compound  symmetry  case  functional  result
C10H6Cl2N2S2  P-1  at 4 GPa  r²SCAN+D3(BJ)  maximum first-shell bond length around nitrogen 1.371 angstrom; volumetric change -15.76 %
C$_{6}$H$_{10}$INO$_{2}$  #2  at p = 2 GPa  r²SCAN+D3(BJ)  maximum first-shell bond length around nitrogen 1.022 angstrom; volumetric change -11.34 %
SiGe$_{3}$N$_{4}$O$_{2}$  #1  biaxial ε$_{∥}$ = +1.5%, (001) plane  HSE  maximum first-shell bond length around nitrogen 1.842 angstrom; ε$_{⊥}$ (normal to the (001) plane) -0.868 %
TaNb$_{3}$As$_{2}$N$_{2}$  #8  at p = 1.5 GPa  r²SCAN  maximum first-shell bond length around nitrogen 2.366 angstrom; volumetric change -0.663 %
CClN  Pmmn  at 3 GPa  HSE06+D3  maximum first-shell bond length around nitrogen 1.156 angstrom; volumetric change -21.17 %
C5H6N2O5  P-1  at 1 GPa  rVV10  maximum first-shell bond length around nitrogen 1.045 angstrom; volumetric change -5.495 %
C9H5N  P-1  at 1.5 GPa  r²SCAN+D3(BJ)  maximum first-shell bond length around nitrogen 1.336 angstrom; volumetric change -10.16 %
Nb$_{2}$VN$_{3}$  #8  under uniaxial strain of +2.4% in the [100] direction  r²SCAN  maximum first-shell bond length around nitrogen 2.266 angstrom; average lateral strain -0.512 %